Relaxed structures from a DFT study of the aqueous equilibrium [Hf(OH)4(H2O)2] + C5H2F6O2 ⇌ [Hf(C5HF6O2)(OH)3(H2O)] + 2 H2O; ligand, in any protonation state: hexafluoroacetylacetonate

They can include metastable forms and fragments. Learned potentials proposed many of the starting structures.

A dissolved species (5 C, 6 F, 6 H, 1 Hf and 6 O atoms, singlet), relaxed in B3LYP-D4 in a continuum of water:
24
pbc="F F F"
Hf -0.681 0.819 1.672
F 1.629 -3.274 0.393
C 2.2 -2.2 -0.182
F 2.633 -2.568 -1.394
F 3.275 -1.871 0.557
C 1.201 -1.023 -0.22
O 0.761 -0.705 0.917
C 0.886 -0.433 -1.447
C -0.002 0.648 -1.501
C -0.31 1.302 -2.866
F 0.298 0.696 -3.893
F 0.079 2.59 -2.859
F -1.634 1.282 -3.102
O -0.605 1.186 -0.539
H 1.34 -0.808 -2.36
O -2.087 -0.852 0.887
O -0.488 0 3.486
O 0.647 2.304 1.881
O -2.384 1.839 1.909
H -2.897 -1.04 1.389
H -1.706 -1.714 0.652
H 0.187 -0.632 3.769
H 0.945 2.883 1.166
H -3.286 1.574 1.686

A dissolved species (5 C, 6 F, 8 H, 1 Hf and 7 O atoms, singlet), relaxed in B3LYP-D4 in a continuum of water:
27
pbc="F F F"
Hf -0.943 1.039 -0.831
F 3.901 0.444 0.121
C 3.132 0.447 1.227
F 3.696 -0.381 2.117
F 3.171 1.689 1.739
C 1.681 0.059 0.863
O 1.121 0.879 0.097
C 1.145 -1.124 1.385
C -0.166 -1.494 1.077
C -0.741 -2.798 1.672
F -1.82 -2.524 2.429
F -1.141 -3.622 0.686
F 0.134 -3.468 2.434
O -0.987 -0.88 0.348
H 1.746 -1.752 2.037
O 0.172 -0.575 -2.123
O 0.08 2.257 -2.111
O -2.623 0.207 -1.637
O -1.377 1.905 0.956
O -2.38 2.818 -1.393
H 0.197 -0.373 -3.072
H -0.16 -1.485 -2.054
H 1.023 2.093 -2.249
H -2.719 -0.755 -1.609
H -0.975 1.526 1.751
H -1.967 3.383 -2.067
H -3.201 2.484 -1.791

A dissolved species (5 C, 6 F, 10 H, 1 Hf and 8 O atoms, singlet), relaxed in B3LYP-D4 in a continuum of water:
30
pbc="F F F"
Hf 1.323 -0.344 0.158
F -3.13 -2.334 -0.315
C -3.156 -1.211 0.427
F -3.115 -1.584 1.72
F -4.335 -0.611 0.214
C -1.942 -0.32 0.091
O -0.839 -0.888 0.305
C -2.157 0.968 -0.397
C -1.065 1.793 -0.712
C -1.341 3.223 -1.232
F -0.823 4.131 -0.383
F -0.75 3.407 -2.426
F -2.645 3.498 -1.376
O 0.152 1.521 -0.623
H -3.17 1.336 -0.53
O 1.106 0.894 1.794
O 1.786 -2.252 -0.492
O 3.355 -0.707 1.328
O 0.531 -0.651 -2.105
O 1.025 -1.826 2.111
O 2.783 0.678 -0.846
H 4.089 -0.954 0.741
H 2.516 1.232 -1.591
H 1.569 0.69 2.617
H 0.621 0.113 -2.698
H 0.631 -2.684 1.883
H 2.229 -2.872 0.102
H 1.056 -1.364 -2.503
H 0.439 -1.441 2.782
H 3.258 -1.443 1.955

A dissolved species (5 C, 6 F, 6 H, 1 Hf and 6 O atoms, singlet), relaxed in B3LYP-D4 in a continuum of water:
24
pbc="F F F"
Hf -0.323 1.848 -0.54
F -0.764 -2.667 -2.455
C 0.455 -2.457 -1.925
F 1.28 -2.126 -2.933
F 0.882 -3.616 -1.409
C 0.391 -1.311 -0.89
O 0.022 -0.215 -1.38
C 0.729 -1.573 0.445
C 0.695 -0.546 1.389
C 1.09 -0.845 2.851
F 2.166 -0.115 3.198
F 1.383 -2.133 3.069
F 0.087 -0.505 3.68
O 0.373 0.659 1.197
H 1.028 -2.574 0.742
O -2.261 0.757 0.173
O -0.85 3.414 0.593
O -1.319 2.236 -2.227
O 1.53 2.437 -0.98
H -2.305 0.454 1.095
H -3.113 1.183 -0.013
H -1.656 3.489 1.122
H -1.471 1.629 -2.963
H 1.952 2.579 -1.837

A dissolved species with 12 outer waters (5 C, 6 F, 30 H, 1 Hf and 18 O atoms, singlet), relaxed in B3LYP-D4 in a continuum of water:
60
pbc="F F F"
Hf 0.05 0.38 -0.368
F 0.233 -4.541 -0.429
C 1.441 -3.965 -0.578
F 1.706 -3.92 -1.895
F 2.348 -4.767 -0.006
C 1.419 -2.54 0.015
O 0.613 -1.77 -0.567
C 2.245 -2.241 1.103
C 2.213 -0.973 1.692
C 3.14 -0.691 2.896
F 3.945 0.352 2.621
F 3.916 -1.732 3.223
F 2.415 -0.365 3.981
O 1.501 0.01 1.358
H 2.905 -3.004 1.502
O -1.418 -0.607 0.984
O -0.392 2.179 0.422
O -1.249 0.353 -1.89
O 1.709 0.823 -1.426
H -1.227 -1.423 1.535
H -2.11 -0.077 1.464
H -0.044 2.424 1.308
H -1.036 0.467 -2.843
H 1.686 1.268 -2.307
O 3.648 -0.94 -2.004
H 2.941 -0.304 -1.7
H 4.451 -0.672 -1.532
O -0.559 -1.388 4.878
H -0.875 -0.465 4.716
H -1.116 -1.722 5.598
O -3.192 0.934 2.28
H -4.096 0.616 2.423
H -3.253 1.704 1.644
O -1.378 1.175 4.293
H -2.106 1.132 3.622
H -1.741 1.671 5.042
O -0.914 -2.693 2.522
H -0.806 -2.274 3.416
H -1.689 -3.269 2.602
O -3.027 2.585 -4.42
H -3.363 2.257 -3.55
H -3.744 2.418 -5.051
O -0.855 0.943 -4.578
H -0.99 0.251 -5.243
H -1.646 1.538 -4.64
O -3.626 1.587 -1.917
H -4.346 0.939 -1.876
H -2.782 1.055 -1.861
O 3.611 -0.111 -4.623
H 3.679 -0.476 -3.705
H 3.276 -0.843 -5.162
O -3.009 2.897 0.478
H -2.033 2.714 0.427
H -3.354 2.505 -0.356
O 1.718 1.85 -4.003
H 0.83 1.55 -4.296
H 2.348 1.167 -4.329
O 0.745 2.399 2.984
H 1.235 1.637 2.628
H 0.007 1.991 3.495

A dissolved species with 12 outer waters (5 C, 6 F, 30 H, 1 Hf and 18 O atoms, singlet), relaxed in B3LYP-D4 in a continuum of water:
60
pbc="F F F"
Hf 0.213 0.124 -0.746
F 0.761 -4.658 -1.406
C 1.824 -4.126 -0.782
F 2.778 -3.926 -1.712
F 2.287 -5.034 0.087
C 1.454 -2.784 -0.117
O 0.93 -1.955 -0.912
C 1.749 -2.588 1.232
C 1.498 -1.349 1.836
C 1.966 -1.118 3.29
F 3.096 -0.38 3.283
F 2.23 -2.257 3.945
F 1.049 -0.44 3.992
O 0.97 -0.341 1.305
H 2.208 -3.386 1.808
O -1.662 -0.816 0.036
O -0.579 1.846 -0.014
O -0.619 0.093 -2.608
O 2.022 0.833 -1.207
H -1.935 -0.666 0.979
H -1.947 -1.72 -0.273
H -1.536 1.974 -0.093
H -1.577 0.225 -2.677
H 2.189 1.757 -1.51
O -2.211 -0.206 2.606
H -1.761 0.664 2.762
H -3.139 -0.078 2.855
O -1.122 -2.674 3.27
H -1.555 -2.971 4.084
H -1.503 -1.784 3.091
O -0.968 -2.579 -3.377
H -1.537 -2.554 -4.161
H -0.767 -1.633 -3.178
O -1.252 -4.568 1.216
H -1.221 -3.874 1.91
H -1.554 -4.105 0.408
O -2.245 -3.182 -1.045
H -3.181 -3.36 -1.221
H -1.822 -3.043 -1.933
O 0.24 4.411 -0.205
H -0.332 4.703 -0.946
H 0.01 3.449 -0.119
O -0.991 4.871 2.282
H -1.88 5.225 2.125
H -0.582 4.806 1.386
O 0.07 2.65 -3.746
H -0.547 3.295 -3.342
H -0.168 1.778 -3.361
O 2.192 3.446 -2.125
H 1.677 3.886 -1.417
H 1.502 3.201 -2.787
O -0.713 2.079 2.726
H -0.952 3.03 2.761
H -0.521 1.947 1.768
O 4.239 -0.499 -0.338
H 3.449 -0.008 -0.677
H 4.79 -0.645 -1.12
O -1.38 4.766 -2.507
H -2.332 4.675 -2.34
H -1.3 5.573 -3.04

A dissolved species with 12 outer waters (5 C, 6 F, 32 H, 1 Hf and 19 O atoms, singlet), relaxed in B3LYP-D4 in a continuum of water:
63
pbc="F F F"
Hf -0.76 0.054 -0.206
F 4.08 -1.035 0.1
C 3.491 -0.855 1.3
F 4.091 -1.678 2.173
F 3.74 0.406 1.686
C 1.971 -1.099 1.176
O 1.368 -0.196 0.549
C 1.426 -2.261 1.736
C 0.052 -2.494 1.653
C -0.547 -3.735 2.349
F -1.585 -3.38 3.125
F -1.011 -4.603 1.429
F 0.334 -4.39 3.118
O -0.807 -1.796 1.059
H 2.064 -2.957 2.272
O 0.157 -1.533 -1.558
O 0.263 1.345 -1.429
O -2.544 -0.904 -0.73
O -0.957 0.985 1.604
O -2.236 1.734 -0.751
H 0.569 -1.265 -2.422
H -0.45 -2.293 -1.741
H 1.22 1.21 -1.578
H -3.113 -0.427 -1.352
H -0.436 0.664 2.376
H -1.818 2.638 -0.786
H -3.016 1.801 -0.178
O -0.164 1.586 -4.045
H -1.074 1.76 -4.328
H -0.176 1.531 -3.048
O -0.598 3.65 1.875
H 0.257 3.753 2.317
H -0.73 2.665 1.795
O -0.615 3.876 -0.878
H -0.068 3.09 -1.118
H -0.517 3.941 0.102
O -3.366 0.377 2.81
H -3.71 -0.394 2.302
H -2.547 0.642 2.322
O 2.949 1.047 -2.418
H 2.581 0.303 -2.94
H 2.773 1.834 -2.986
O 0.336 0.177 3.945
H 0.639 0.967 4.416
H -0.488 -0.101 4.416
O 2.141 3.111 -4.115
H 1.994 3.956 -3.663
H 1.247 2.703 -4.187
O -1.88 -3.323 -1.701
H -2.271 -3.463 -2.576
H -2.296 -2.488 -1.356
O -2.077 -0.626 4.983
H -2.371 -0.141 5.769
H -2.624 -0.267 4.234
O 5.669 0.84 -2.007
H 4.7 0.913 -2.184
H 6.091 1.258 -2.772
O 1.295 -0.726 -3.858
H 1.386 -1.337 -4.605
H 0.716 0.012 -4.164
O -4.135 -1.801 1.259
H -5.045 -1.755 0.932
H -3.57 -1.504 0.496

A dissolved species with 12 outer waters (5 C, 6 F, 32 H, 1 Hf and 19 O atoms, singlet), relaxed in B3LYP-D4 in a continuum of water:
63
pbc="F F F"
Hf -0.872 -0.452 -0.499
F 4.05 -1.15 0.325
C 3.305 -0.873 1.415
F 3.861 -1.507 2.457
F 3.397 0.447 1.639
C 1.837 -1.284 1.163
O 1.222 -0.507 0.397
C 1.344 -2.449 1.765
C 0.02 -2.834 1.543
C -0.534 -4.077 2.272
F -1.562 -3.722 3.067
F -1.005 -4.97 1.383
F 0.375 -4.699 3.034
O -0.832 -2.272 0.81
H 1.98 -3.034 2.423
O 0.17 -2.032 -1.775
O 0.196 0.833 -1.696
O -2.587 -1.453 -1.063
O -1.267 0.477 1.279
O -2.337 1.224 -1.154
H 0.478 -1.759 -2.68
H -0.398 -2.833 -1.899
H 1.17 0.866 -1.605
H -3.196 -1.016 -1.674
H -0.951 0.095 2.131
H -1.929 2.125 -1.126
H -3.155 1.272 -0.632
O -3.047 0.643 4.593
H -3.043 1.435 5.151
H -3.349 0.956 3.705
O -3.703 1.329 1.99
H -3.717 2.288 1.855
H -2.809 1.035 1.66
O -0.362 2.98 1.651
H -0.738 2.069 1.487
H -1.079 3.474 2.076
O -0.582 3.361 -1.152
H -0.148 2.5 -1.382
H -0.45 3.423 -0.181
O 1.745 3.459 -3.278
H 1.12 3.805 -2.618
H 1.212 2.799 -3.777
O 1.207 1.938 3.714
H 1.188 2.533 4.478
H 0.706 2.412 3.008
O 0.2 1.307 -4.285
H -0.672 1.51 -4.656
H 0.054 1.14 -3.307
O -1.813 -3.898 -1.849
H -2.155 -4.105 -2.732
H -2.271 -3.055 -1.579
O 1.07 -1.293 -4.212
H 0.866 -1.858 -4.972
H 0.723 -0.393 -4.43
O 3.645 -0.882 -3.109
H 2.788 -1.084 -3.538
H 3.47 -0.052 -2.617
O -0.508 -0.271 3.846
H -1.361 0.062 4.206
H 0.113 0.49 3.913
O 2.94 1.465 -1.753
H 3.328 1.806 -0.935
H 2.65 2.254 -2.271
